| formula | space group | method | result |
|---|---|---|---|
| tetragonal potassium vanadium oxide (K₅V₃O₁₀) | P4₁2₁2, no. 92 | r²SCAN | K/G 2.00; longitudinal elastic wave velocity (vl) 4.49 km s⁻¹; shear-wave speed cs 2.46 km s⁻¹; mean sound velocity vm 2.74 km s⁻¹; Debye characteristic temperature 316 K; κL,min 0.78 W m⁻¹ K⁻¹ |
| tetragonal strontium iridium indium carbide (Sr₂IrInC) | P4/mmm, no. 123 | r²SCAN | Fermi-level density of states 0.40 per eV per atom |
| orthorhombic MoPt₂GeSi₂ | Pmc2₁, no. 26 | r²SCAN | imaginary part of the dielectric constant due to interband transitions at 3 eV 17; imaginary part of the dielectric constant due to interband transitions at 5 eV 14 |
| triclinic mercury plutonium fluoride (HgPu₂F₇) | P-1, no. 2 | r2SCAN+U | maximum ρλ over the transport axes 839 ×10⁻¹⁶ Ω m²; spin polarisation of the current 100 % |
| monoclinic intermetallic CrRh₃Ir₂ | P2₁/m, no. 11 | r²SCAN | distance between the nearest chromium and iridium atoms 2.64 Å; distance between the nearest rhodium and iridium atoms 2.64 Å; NN Rh–Rh separation 2.67 Å |
| monoclinic Sr₂AgSbO₆ | P2₁/c, no. 14 | r²SCAN | mean atoms-in-molecules (AIM) basin volume for Ag 15.7 Å3; mean atoms-in-molecules (AIM) basin volume for Sr 16.6 Å3; mean atoms-in-molecules (AIM) basin volume for Sb 9.2 Å3; mean atoms-in-molecules (AIM) basin volume for O 13.9 Å3 |
| Sc11Ir4Al9 | Cmmm | r²SCAN | scandium 3d density of states at the Fermi energy per eV per scandium atom 0.55; iridium 5d density of states at the Fermi energy per eV per iridium atom 0.24; aluminum 3p density of states at the Fermi energy per eV per aluminum atom 0.29 |
| rhombohedral intermetallic YScAu₄Ga₂ | R-3m, no. 166 | r²SCAN | unscreened Drude ħω_p 5.73 eV; lowest unscreened intraband plasma energy over electric-field directions 5.40 eV; lowest bulk plasmon energy 12.51 eV; Q_LSP (−ε′/ε″) at 633 nm 1.1; total solar absorptance of an opaque surface 30 %; daylight transmittance of a 10 nm film 34 % |
| monoclinic Au(SeH)Se | C2/m, no. 12 | r2SCAN+rVV10 | imaginary part of the dielectric constant due to interband transitions at 0.5 eV 0.34; imaginary part of the dielectric constant due to interband transitions at 0.75 eV 0.58; imaginary part of the dielectric constant due to interband transitions at 1 eV 0.91; imaginary part of the dielectric constant due to interband transitions at 1.25 eV 2.7; imaginary part of the dielectric constant due to interband transitions at 1.5 eV 10; imaginary part of the dielectric constant due to interband transitions at 2 eV 22 |
| rhombohedral NaNpPo₂ | R-3m, no. 166 | r2SCAN+rVV10 | distance between the nearest neptunium and polonium atoms 3.24 Å; distance between the nearest sodium and polonium atoms 3.30 Å |
| tetragonal lanthanum magnesium rhodium germanide (LaMgRhGe₂) | I-4m2, no. 119 | r²SCAN | compression modulus 100 GPa |
| orthorhombic bismuth manganese aluminum oxide (BiMnAlO₅) | Pbam, no. 55 | r2SCAN+U shifted to the HSE06 gap | static refractive index n(0) 2.37; ε∞ 5.60; refractive index at a wavelength of 589 nm 2.50; long-wavelength birefringence 0.077; birefringence value (Δn) at λ = 589 nm 0.105; photon energy at which the direct absorption coefficient reaches 1 μm⁻¹ 2.60 eV |